Crystal	Space group	Case	observed	Functional	Remark	Result
orthorhombic Hf2CSi	Imm2, no. 44	(100) surface plane, 7.7 Å film	-	SevenNet-0 (machine-learned potential)	-	E_surf 1.98 J m-2
HgGeBrCl5	-	sheet	-	HSE06@PBE	doubtful	IP 8.03 eV
3R-WS2	R3m, no. 160	free-standing 2D crystal, 4 layers	-	r2SCAN+rVV10	doubtful	E_vac − E_CBM 3.95 eV
rhombohedral AuCrO2	R-3m, no. 166	(11-20) surface plane, 6.1 Å film	-	GGA-PBE	-	E_vac − E_CBM 4.01 eV
tetragonal Zr2CN	P4/mmm, no. 123	-	-	AM05	-	atomic volume 12.3 Å3/atom
trigonal Hf3TaSe7Te	P3m1, no. 156	substitutional Re on the Ta site (Re_{Ta}), 1 in 4	-	rVV10	-	density of states N(E) averaged over approximately E_F ± 0.4 eV 0.222 states/eV per atom
trigonal Mo2Cr2CN3	P3m1, no. 156	-	-	GGA-PBE	-	formation energy per atom -0.36 eV per atom
trigonal SnGe3	P3m1, no. 156	(11-20) surface plane, 6.2 Å film, hydrogen-capped	-	r²SCAN	-	E_vac − E_CBM 3.08 eV
rhombohedral PdAu	R-3m, no. 166	neutral antisite Pd on the Au sublattice (Pd_{Au}), 32-atom cell	-	r²SCAN	-	average outward breathing displacement of the defect's nearest neighbours -0.017 angstrom; largest displacement of a host atom 0.022 angstrom
hexagonal LaNiZn	P-62m, no. 189	(10-10) surface plane, 18.5 Å film	-	GGA-PBE	-	E_vac − E_F 2.05 eV
Co5Cu	Cm	-	-	EAM (force field)	-	compression modulus 177 GPa
orthorhombic Co2P	-	(001) surface plane, 13.1 Å film	-	PBE+rVV10L	doubtful: it includes the strain energy of another functional's geometry	E_surf 2.36 J m-2
Zr2N2O	Pnma	(001) surface, 16.8 Å film	-	GGA-PBEsol	-	theoretical lowest direct band-gap energy E_dir 0.865 eV
tetragonal LaRhGe3	I4mm, no. 107	(100) surface plane, 8.9 Å film	-	GGA-PBE	-	E_surf 0.94 J m-2
orthorhombic LiBiSeTe	Pmn2_1, no. 31	(100) surface plane, 8.9 Å film	-	GGA-PBEsol	-	IP 4.88 eV
trigonal Te	P3121	(0001) surface, 6.0 Å film	Te (P3121): ionisation energy 4.9 eV (sum of gap and electron affinity)	GGA-PBE	-	IP 5.61 eV